Computed values

With TASK, we obtain for an O vacancy with 2 N in place of 2 O beside it near the interface of amorphous HfO2 on amorphous In3GaZn2O8 (0.1 Å into the amorphous HfO2 from interface 1) (remark: one site in one model; the glass itself may hold the carrier; involves a charge at which two N have bonded as N2 or its anion; the defect moves or rebonds away from this site; the same calculation in HSE06 missed its lab check) a transition level above valence band of amorphous In3GaZn2O8 (+6/+5) of 0.74 eV and a transition level above valence band of amorphous In3GaZn2O8 (+5/+3) of 0.69 eV.